DFT results

Compound & Case & Theory & Remark & Core-level Al 2p binding-energy shift (relative to the perfect crystal) [eV] \\
\hline
α-Al$_{2}$O$_{3}$ & O-site As, charge -1, atom: Al with 5 O at 1.79 to 2.21 Å and 1 As at 2.13 Å, 2.1 Å from the defect & HSE06 ΔSCF on r2SCAN geometries & such values missed their lab check, which had only other elements & -1.49 \\